DFT results

When a pair made of a F substitutional on O and a F substitutional on O (F_O–F_O) in ordered Hf0.5Zr0.5O2 in Pc, monoclinic (polar orthorhombic phase, Hf and Zr in alternate (001) planes, charge -2, on the O site with 2 Zr at 2.04 to 2.16 Å and 1 Hf at 2.13 Å and the O site with 2 Zr at 2.03 to 2.16 Å and 1 Hf at 2.13 Å, atom: F with 1 Hf at 2.16 Å, 2 Zr at 2.20 to 2.37 Å, 4 O at 2.52 to 2.75 Å and 1 F at 2.53 Å, part of the defect) is calculated with r2SCAN, the F Bader charge q (ground state) is -0.82 e. When an F atom (bonded to C; one of 3 alike) of intact adsorbed CF4 on clean (-111)-oriented monoclinic HfO2 surface (surface coverage 0.76 nm⁻²) is calculated with r2SCAN on r2SCAN+rVV10 geometries, the ground-state QTAIM charge of F is -0.65 e, the atoms-in-molecules (AIM) charge on F with the core vacancy present and its charge counted is 0.10 e, the adsorbate's uptake of Bader electrons in response to core ionisation (overstates the charge transfer) is 0.06 and the initial-state ΔBE(F 1s) range across like atoms (max − min) is 0.17 eV.